crystal & space group & system & functional & computed band gap [eV] \\
\hline
MgAgAlTe₃ & #8 & - & vdW-DF & 0.66 \\
Hf₃ZrCN₃ & #221 & -0.8% equibiaxial strain in (110) & rMS-RPBEl & 0.00 \\